Calculated properties

Task: estimate the SevenNet-0 (machine-learned potential) result for tetragonal MgAg₅Al₄ [P4/mmm, #123] (remark: without LO-TO splitting).
Answer: highest zone-center phonon 260 cm-1